First-principles data

Sc8As3PSe3 [R-3m, rhombohedral]
functional: r2SCAN meta-GGA
CIELAB lightness: 58
CIE a*: -2
CIELAB b*: -12
C* (CIELAB color): 12